Calculated properties

Ti8Al4CN3 in P-3m1, no. 164 by r2SCAN -> atomic volume 13.3 A^3/atom